Computed values

Calculations on N on O's site near the interface of SiO2 on Si(001) (site in the amorphous SiO2 film, 0.5 Å off interface 2, CN = 2 (Si)) with HSE (remark: one site in one model; shallow levels aren't counted) yield a most stable defect charge state with the Fermi energy at the top of the silicon valence band of 0.00 e and a q(E_F = E_C), Si of -1 e.